First-principles data

* alpha-Al2O3 [R-3c, rhombohedral], Hf_{Al}-Zr_{Al}, charge -1, spin 1/2, about C1 symmetry, nucleus: Al with 6 O at 1.82 to 1.99 Å, 3.23 Å from the atom with the most spin: hybrid DFT (HSE06) (remark: the isotropic part lacks core polarization) ²⁷Al principal hyperfine constant Aii (smallest in magnitude) 17.8 MHz, ²⁷Al principal hyperfine constant Aii (middle in magnitude) 18.1 MHz, largest-magnitude principal value of the ²⁷Al hyperfine tensor 19.2 MHz
* wurtzite AlN [P63mc], Sn on Al's site, charge 0, spin 1/2, about Cs symmetry, nucleus: Al with 4 N at 1.88 to 1.91 Å, 3.0 Å from the atom with the most spin, mean of 2 alike: hybrid DFT (HSE06) (remark: this charge is never the stable one; the isotropic part lacks core polarization) ²⁷Al principal hyperfine constant Aii (smallest in magnitude) -7.79 MHz, ²⁷Al principal hyperfine constant Aii (middle in magnitude) -11.4 MHz, largest-magnitude principal value of the ²⁷Al hyperfine tensor -11.6 MHz